DFT results

Formula, System, Method, Remark, "Mean energy over all O sites, relative to the most stable form found (charge +1) [eV]", Standard deviation of the energy over all O sites (charge +1) [eV]
interstitial H in a non-crystalline In-Ga-Sn mixed oxide (In:Ga:Sn = 4:1:1 by moles of metal), 155-atom sample no. 2, r2SCAN, a learned potential made the glass; not checked against measurements, 0.89, 0.40